{"formula": "TiB2", "sg": "P6/mmm", "case": "C migration by the interstitial mechanism, at the highest saddle for diffusion within the (001) plane, C next to 2 B and 3 Ti", "xc": "r2SCAN", "d_min(C-B) [angstrom]": 1.60, "d_min(C-Ti) [angstrom]": 1.87, "distance between the C atom and the closest Ti site of the perfect lattice [angstrom]": 1.62, "C jump distance [angstrom]": 0.63}